crystal  symmetry  method  result
Al₃IrSc₄  Pmmm, orthorhombic  r²SCAN  ⟨V_Bader⟩(Sc) 11.6 Å³; ⟨V_Bader⟩(Ir) 29.8 Å³; ⟨V_Bader⟩(Al) 23.8 Å³
La₂Pd₄Sb₃Sn  P4̄m2, tetragonal  r²SCAN  ⟨V_Bader⟩(La) 23.5 Å³; ⟨V_Bader⟩(Pd) 21.3 Å³; ⟨V_Bader⟩(Sn) 22.3 Å³; ⟨V_Bader⟩(Sb) 24.6 Å³
NiPtSi₄Y₂  Amm2, orthorhombic  r²SCAN  ⟨V_Bader⟩(Y) 14.9 Å³; ⟨V_Bader⟩(Ni) 15.3 Å³; ⟨V_Bader⟩(Pt) 25.1 Å³; ⟨V_Bader⟩(Si) 16.6 Å³
Co₃Fe₃Ga₆Zr  P1̄, triclinic  r²SCAN  ⟨V_Bader⟩(Zr) 14.4 Å³; ⟨V_Bader⟩(Fe) 12.1 Å³; ⟨V_Bader⟩(Co) 12.7 Å³; ⟨V_Bader⟩(Ga) 14.7 Å³
YHf5  P-62m  r²SCAN  ⟨V_Bader⟩(Y) 17.1 Å³; ⟨V_Bader⟩(Hf) 24.9 Å³
BiNa₃S₆Tb₂  C2/m, monoclinic  r²SCAN  ⟨V_Bader⟩(Na) 9.4 Å³; ⟨V_Bader⟩(Tb) 16.1 Å³; ⟨V_Bader⟩(Bi) 21.4 Å³; ⟨V_Bader⟩(S) 32.7 Å³
Ba₃N₆Si₂Sr₂  C2/c, monoclinic  r²SCAN  ⟨V_Bader⟩(Ba) 25.8 Å³; ⟨V_Bader⟩(Sr) 18.6 Å³; ⟨V_Bader⟩(Si) 3.7 Å³; ⟨V_Bader⟩(N) 19.1 Å³
C₁₁H₁₅N₃O₂  C2/c, monoclinic  r2SCAN+rVV10  ⟨V_Bader⟩(C) 8.4 Å³; ⟨V_Bader⟩(H) 6.4 Å³; ⟨V_Bader⟩(O) 17.1 Å³; ⟨V_Bader⟩(N) 12.4 Å³
Y9InSi3S21  R3  r²SCAN  ⟨V_Bader⟩(Y) 14.6 Å³; ⟨V_Bader⟩(In) 14.0 Å³; ⟨V_Bader⟩(Si) 5.3 Å³; ⟨V_Bader⟩(S) 26.7 Å³
Al₇Ir₄Mg₃  C2/m, monoclinic  r²SCAN  ⟨V_Bader⟩(Mg) 6.0 Å³; ⟨V_Bader⟩(Ir) 38.8 Å³; ⟨V_Bader⟩(Al) 8.3 Å³
Bi₂Li₈O₁₀Pd  C2/m, monoclinic  r²SCAN  ⟨V_Bader⟩(Li) 3.1 Å³; ⟨V_Bader⟩(Bi) 12.3 Å³; ⟨V_Bader⟩(Pd) 20.2 Å³; ⟨V_Bader⟩(O) 14.7 Å³
Ba₃Ga₃Rh  C2/m, monoclinic  r²SCAN  ⟨V_Bader⟩(Ba) 31.7 Å³; ⟨V_Bader⟩(Rh) 27.1 Å³; ⟨V_Bader⟩(Ga) 30.8 Å³